Simulation summary

TaW3S7Te in P1, Cl substituting for S (site 3 of 7), 1 in 14; mBEEF; N(E) within ~0.4 eV of EF 0.222 states/eV per atom
Ni2PO5 in Fddd, As substituting for P, 1 in 4; vdW-DF-cx; N(E) within ~0.4 eV of EF 0.293 states/eV per atom; net spin magnetisation per cell 0.003 μ_B; largest atomic spin magnetic moment 1.190 μ_B
Ru₃NiAl₄ in I4/mmm, neutral Al vacancy (VAl), supercell size: 32 atoms; PBEsol; N(E) within ~0.4 eV of EF 0.629 states/eV per atom
Ti₃Sn in Pm3̄m, Sc substituting for Ti (ScTi), Sc doping level: 8.33%; r²SCAN; N(E) within ~0.4 eV of EF 1.336 states/eV per atom
Nb2Rh9Zn in P4/mmm, Ti substituting for Nb, 12.5% Ti; HSEsol; N(E) within ~0.4 eV of EF 0.503 states/eV per atom
Ba₂Sr₂Pd in P4/mmm, neutral Sr vacancy (VSr) (10-fold site), supercell size: 30 atoms; BEEF-vdW; N(E) within ~0.4 eV of EF 0.968 states/eV per atom
Ca2Pt3CuAs4 in C222; PBEsol; N(E) within ~0.4 eV of EF 0.344 states/eV per atom
Ti₂CuAl₃ in P6₃/mmc; r²SCAN; N(E) within ~0.4 eV of EF 0.522 states/eV per atom; spin polarization around the Fermi energy -32.24 %; largest atomic spin magnetic moment 0.751 μ_B
RhPdCuAl in F-43m; N12; N(E) within ~0.4 eV of EF 0.335 states/eV per atom
L12 Ni₃In, Ca substituting for Ni (CaNi), 1 of 24 replaced; PBEsol; N(E) within ~0.4 eV of EF 1.215 states/eV per atom; spin polarization around the Fermi energy -15.21 %; net spin magnetisation per cell 2.844 μ_B; largest atomic spin magnetic moment 0.264 μ_B
Sc₂Rh₅CuB₂ in P4/mbm, neutral Sc on the Rh site (ScRh) (4-fold site), supercell size: 40 atoms; r²SCAN; N(E) within ~0.4 eV of EF 0.440 states/eV per atom
Ag2HgSnSe2Te2 in Fmm2, Cd substituting for Hg, 1 in 4; HSE06 (remark: doubtful: the average over energy may be far from the value at the Fermi level itself, and can even change the other way); N(E) within ~0.4 eV of EF 0.051 states/eV per atom
ordered BaIn₂.₅Al₁.₅ in P4̄m2, neutral Al vacancy (VAl) (5-fold site), supercell size: 30 atoms; HSE06; N(E) within ~0.4 eV of EF 0.299 states/eV per atom
Ba2IrAgC in P4/mmm; TM; N(E) within ~0.4 eV of EF 0.459 states/eV per atom
La₇RuPt₄ in Cm; r²SCAN; N(E) within ~0.4 eV of EF 0.723 states/eV per atom
Ta₂W₂MoSi₁₀ in Fmm2; r²SCAN+SOC; N(E) within ~0.4 eV of EF 0.206 states/eV per atom